Simulation summary

1. TaVSe5 (Pm): PBE mass per unit volume 4.300 g/cm3, average distance from each atom to its closest neighbor 2.314 Å, unit cell dimension a 7.358 Å, cell length b 3.919 Å, cell parameter along the c axis 9.057 Å, cell angle beta (conventional cell) 112.1 °
2. zinc-blende InP, under +3.6% shear between [110] and [001]: revPBE computed VBM–CBM gap 0.32 eV; vs lab value: unstrained InP (F-43m): band gap = 1.34 eV (298 K)
3. gallium aluminum antimonide GaAlSb2 (No. 156): r²SCAN+D3(BJ) computed smallest direct gap 0.642 eV
4. RbZn4As3 (P4/mmm), +0.8% uniaxial strain along [110]: rev-vdW-DF2 energy difference ΔE with respect to the unstrained lattice 0.160 meV/atom, applied uniaxial stress (σ > 0 for tension) 0.291 GPa
5. BaTiO2S (No. 123), under an applied pressure of 10 GPa: PBE computed VBM–CBM gap 0.54 eV
6. Al4P3As (No. 121): MACE-MPA-0 (machine-learned potential) V/N 21.3 A^3/atom
7. calcium aluminum hafnium oxide CaAl2HfO6 (No. 44): PBEsol hole effective mass mh* harmonically averaged over directions 1.138 m_0
8. Mn2SSe (No. 12), -0.8% uniaxial deformation along [001]: PBEsol unit cell dimension a 6.310 Å, cell length b 3.663 Å, cell parameter along the c axis 6.292 Å, mass per unit volume 5.358 g/cm3, average distance from each atom to its closest neighbor 2.537 Å, shortest S nearest-neighbour distance 2.509 Å
9. trigonal Se, -1.6% isotropic strain within the (10-10) plane: PBEsol+D3(BJ) energy difference ΔE with respect to the unstrained lattice 4.033 meV/atom, average in-plane stress (tensile positive) -1.674 GPa
10. cubic PbTiO3 (Pm-3m): PBEsol0 computed smallest direct gap 3.435 eV
11. mercury zinc sulfide HgZnS2 (No. 186): MACE-MPA-0+D3(BJ) (machine-learned potential) formation enthalpy -0.50 eV per atom
12. HfSiC2 (P63mc), +1.6% biaxial strain in the (0001) plane, other dimensions held: PBEsol (remark: without LO-TO splitting) highest-frequency Γ mode without LO–TO splitting 814 cm⁻¹
13. lutetium indium gallium oxide LuInGa2O6 (No. 164), -3% (0001) biaxial strain, out-of-plane dimension fixed: PBE+D3 computed VBM–CBM gap 1.97 eV
14. silver thallium telluride AgTlTe (No. 62): AM05 hole effective mass mh* harmonically averaged over directions 0.534 m_0
15. barium strontium titanium oxide Ba2SrTi3O9 (No. 65), under an applied pressure of 5 GPa: GLLB-SC average electron effective mass 0.74 m_0
16. VPtSSe3 (Pm): PBE maximum atom-resolved spin moment 1.090 μB
17. RhCo (P3m1): PBEsol frequency of the lowest Γ-point optical mode (negative values denote imaginary frequencies) 102.1 cm⁻¹
18. hafnium zirconium titanium oxide Hf2ZrTiO8 (No. 111), -1.2% isotropic strain within the (001) plane: PBEsol (remark: doubtful) hole effective mass mh* harmonically averaged over directions 2.397 m_0
19. sillimanite (Al2SiO5), +1.5% isotropic strain within the (100) plane: SevenNet-0 (machine-learned potential) energy difference ΔE with respect to the unstrained lattice 4.269 meV/atom, average in-plane stress (tensile positive) 4.217 GPa
20. Ti8Mo4CN3 (No. 164), under an applied pressure of 8 GPa: MACE-MPA-0 (machine-learned potential) V/N 12.7 A^3/atom
21. α-CsPbBr3, -0.75% isotropic strain within the (001) plane: PBE computed smallest direct gap 1.641 eV
22. MnNi6Pt intermetallic (No. 123): PW91 (remark: doubtful) average DOS within approximately ±0.2 eV of the Fermi level 1.526 states/eV per atom, spin polarization near the Fermi level -29.76 %, maximum atom-resolved spin moment 3.043 μB
23. Re2SSe3 (P3m1): r2SCAN (remark: doubtful: it includes the strain energy of another functional's geometry) formation enthalpy -0.14 eV per atom
24. Ti12In2TlSn (P-6m2): r2SCAN formation enthalpy -0.19 eV per atom
25. Zn5Sn7 intermetallic (No. 107): PET-MAD-S 1.6 (machine-learned potential) frequency of the lowest Γ-point optical mode (negative values denote imaginary frequencies) 14.67 cm⁻¹
26. Cu7In3 intermetallic (No. 5), -1% uniaxial deformation along [010]: PBE (remark: doubtful) average Poisson strain 0.347 %
27. WMo3 (Cmmm), -4.5% uniaxial strain along [010], other dimensions held: PBEsol (remark: without LO-TO splitting) highest-frequency Γ mode without LO–TO splitting 287 cm⁻¹
28. GeSiN2O (No. 4), +1.2% isotropic strain within the (001) plane: PBEsol V/N 13.1 A^3/atom
29. gadolinium gold antimonide GdAuSb2 (No. 129): PBEsol mass per unit volume 10.56 g/cm3, average distance from each atom to its closest neighbor 2.985 Å, unit cell dimension a 4.363 Å, cell parameter along the c axis 9.877 Å, Gd-site bond length averaged over the 12 nearest neighbours 3.248 Å
30. Mo2Co intermetallic (No. 225), under an applied pressure of 4.5 GPa: SevenNet-0 (machine-learned potential) V/N 15.3 A^3/atom
31. In3Ga2AlAs6 (P-4m2): LDA (remark: doubtful: it includes the strain energy of another functional's geometry) formation enthalpy -0.28 eV per atom
32. TiNbCo4 intermetallic (No. 216): LAK average DOS within approximately ±0.2 eV of the Fermi level 1.411 states/eV per atom